intermetallic CaYPt2 in P4/mmm; PBEsol+SOC; maximum phonon energy: 29 meV
intermetallic CaGa2Al2 in I4/mmm; DFT (r2SCAN); maximum phonon energy: 37 meV
La3Pd4Ge4 in Immm; DFT (r2SCAN); maximum phonon energy: 28 meV
ThOs2Si2 in I4/mmm; DFT (r2SCAN); maximum phonon energy: 51 meV
sinoite (disilicon dinitride oxide), holes; PBEsol on HSE06 bands; maximum phonon energy: 153 meV
intermetallic Nb2MoSn in P4_2/mmc; DFT (r2SCAN); maximum phonon energy: 33 meV
Hf4BN3 in Pm-3m; PBEsol+SOC; maximum phonon energy: 86 meV
intermetallic Y3Rh2PdSn3 in P-62m; PBEsol+SOC; maximum phonon energy: 25 meV
LaNiZnSn2 in P4/nmm; PBEsol+SOC; maximum phonon energy: 31 meV
intermetallic ErGa3 in Pm-3m; DFT (r2SCAN); maximum phonon energy: 24 meV
intermetallic Sr2CuGa7 in P-4m2; DFT (r2SCAN); maximum phonon energy: 28 meV
intermetallic Sr2Pt2Cu in Immm; PBEsol+SOC; maximum phonon energy: 26 meV
Y3Mg3PdGe2 in P-62m; DFT (r2SCAN); maximum phonon energy: 38 meV
AlB2-type magnesium diboride; DFT (r2SCAN); maximum phonon energy: 100 meV
lithium iridium silicide (Li2IrSi3) in P6_3/mmc; PBEsol+SOC; maximum phonon energy: 68 meV
lithium rhodium hydride (Li4RhH4) in I4/m; DFT (r2SCAN); maximum phonon energy: 200 meV
intermetallic Cu6ZnGa in P-6m2; DFT (r2SCAN); maximum phonon energy: 31 meV
cubic Laves phase LaPt2; DFT (r2SCAN); maximum phonon energy: 24 meV
intermetallic YTiPt6 in P4/mmm; DFT (r2SCAN); maximum phonon energy: 30 meV
intermetallic Zr6Pd7Al16 in Fm-3m; DFT (r2SCAN); maximum phonon energy: 48 meV
strontium platinum silicide (SrPtSi) in P2_13; PBEsol+SOC; maximum phonon energy: 50 meV
L12 PdCu3 in Pm-3m; DFT (r2SCAN); maximum phonon energy: 32 meV
ErNi4B in P6/mmm; DFT (r2SCAN); maximum phonon energy: 81 meV
L21 Ni2TiIn; DFT (r2SCAN); maximum phonon energy: 31 meV
intermetallic W3Mo in I4/mmm; DFT (r2SCAN); maximum phonon energy: 32 meV
intermetallic NiGaSn in F-43m; PBEsol+SOC; maximum phonon energy: 28 meV
Heusler Ni2ZrGa; DFT (r2SCAN); maximum phonon energy: 28 meV
indium monotelluride in Fm-3m; DFT (r2SCAN); maximum phonon energy: 15 meV
Al7BN8 in Cm, electrons; PBEsol on HSE06 bands; maximum phonon energy: 119 meV
ErSi in Cmcm; DFT (r2SCAN); maximum phonon energy: 44 meV
thulium nickel germanide (TmNiGe3) in Cmmm; DFT (r2SCAN); maximum phonon energy: 40 meV
Cu7Si in Fm-3m; DFT (r2SCAN); maximum phonon energy: 36 meV